Computed values

A Zr atom (bonded to 6 O at 2.02 to 2.53 Å; 6.0 Å into the amorphous Hf0.5Zr0.5O2 from the interface) in a stack of amorphous Hf0.5Zr0.5O2 on amorphous SiO2 was studied in HSE06 ΔSCF (remark: atoms' shifts narrowly missed their lab check; one small model of the interface), where its Zr 3d core-level shift with respect to the mean binding energy in the a-Hf0.5Zr0.5O2 interior equals 0.27 eV.
The complex formed by the hydrogen interstitial and the hydrogen interstitial in monoclinic ZrO2 (space group P21/c) (charge 0, atom: Zr with 2 H at 2.06 to 2.11 Å and 7 O at 2.09 to 2.27 Å, 2.1 Å from the defect) was studied in HSE06 ΔSCF on r²SCAN geometries (remark: such values missed their lab check, which had only other elements), where its Zr 3d binding energy shift with respect to the pristine bulk equals -0.02 eV.
A Zr atom (bonded to 7 O at 2.03 to 2.23 Å; 6.2 Å into the amorphous ZrO2 from the interface) in a stack of amorphous ZrO2/amorphous SiO2 heterostructure was studied in HSE06 ΔSCF (remark: atoms' shifts narrowly missed their lab check; one small model of the interface), where its Zr 3d core-level shift with respect to the mean binding energy in the a-ZrO2 interior equals -0.04 eV.
A Zr atom (bonded to 5 O at 2.04 to 2.15 Å and 2 Pt at 2.83 to 3.41 Å; 2.5 Å into the amorphous ZrO2 from the electrode's outer plane) in a stack of a-ZrO2 with Pt(111) top and bottom electrodes was studied in PBEsol ΔSCF on r²SCAN geometries (remark: atoms' shifts narrowly missed their lab check; one small model of the interface; the shift's zero is unsure by a few tenths of an eV), where its Zr 3d binding energy shift relative to the average in amorphous ZrO2 at 3 to 5.5 Å from the metal equals -0.46 eV, its initial-state Zr 3d CLS relative to the average line 3 to 5.5 Å into the amorphous ZrO2 from the metal equals -0.11 eV and its final-state contribution to the Zr 3d core-level shift relative to the mean line in amorphous ZrO2 3 to 5.5 Å from the metal equals -0.35 eV.
Within PBEsol ΔSCF on r²SCAN geometries, the hydrogen interstitial in HfZrO4 (space group Pc) (polar orthorhombic phase, Hf and Zr in alternate (001) planes, charge -1, atom: Zr with 1 H at 1.95 Å and 7 O at 2.07 to 2.29 Å, 1.9 Å from the defect) (remark: such values missed their lab check, which had only other elements) is found to have a Zr 3d binding energy shift with respect to the pristine bulk of -0.53 eV.
A Zr atom (bonded to 7 O at 2.02 to 2.28 Å; 3.0 Å from the defect's centre; 3.2 Å into the amorphous ZrO2 from the interface) at an O vacancy (charge +2; 1.7 Å into the amorphous ZrO2 from the interface) in a stack of amorphous ZrO2 on amorphous Al2O3 was studied in r²SCAN ΔSCF on HSE06 geometries (remark: atoms' shifts narrowly missed their lab check; one small model of the interface; includes a wider rearrangement of the stack), where its Zr 3d CLS vs. the same atom with the defect absent equals 0.37 eV.
A Zr atom (bonded to 8 O at 2.00 to 2.63 Å; bonded to the added O; 3.4 Å into the monoclinic ZrO2(010) from the electrode's outer plane) at interstitial O (1.8 Å into the monoclinic ZrO2(010) from the electrode's outer plane) in a stack of monoclinic ZrO2(010) between TiN(001) electrodes with 5.5 more O per nm² was studied in PBEsol ΔSCF on r²SCAN geometries (remark: atoms' shifts narrowly missed their lab check; one small model of the interface; includes a wider rearrangement of the stack; the shift's zero is unsure by a few tenths of an eV), where its Zr 3d binding energy minus its mean over atoms 3 to 5.5 Å from the metal in monoclinic ZrO2(010) without the defect equals -0.10 eV, its Zr 3d binding energy shift due to initial-state effects, taking as reference the mean line 3 to 5.5 Å from the metal in the defect-free monoclinic ZrO2(010) film equals -0.11 eV and its final-state binding-energy shift ΔE_final of Zr 3d w.r.t. the site average in pristine m-ZrO2(010) at a distance of 3 to 5.5 Å from the metal equals 0.01 eV.